Computed values

Compound  System  Theory  Remark  E_ads of the molecule (negative = bound) [eV]
bare Ru(0001)  MoO2Cl2 adsorbed on a full inhibitor layer of acetic acid (bound by AcOH → C2H3O2* + ½ H2; 7.6 per nm²), 1.57 nm² cell  optB88-vdW//r²SCAN+rVV10  not checked against measurements; the adsorbed precursor is ionized, so this holds only at about one per cell  -0.79